Simulation summary

We ran DFT-HSE06 on SnPbTi2O6 (I4mm) and found that its PbTiO₃–SnTiO₃ mixing energy (P4mm endmembers as reference) is -3.832 meV/atom.